- InAs (F-43m) with Pb on 3.12% of the In sites (5.6×10²⁰ cm⁻³), periodic array of neutral dopants, at the undoped r2SCAN+rVV10 lattice, site symmetry -43m: r2SCAN meta-GGA (remark: not checked against measurements) average Pb nearest-neighbor distance 2.767 Å, displacement of the Pb atom from its ideal lattice site 0.00 Å, average nearest-neighbor distance of the replaced atom in the undoped crystal 2.634 Å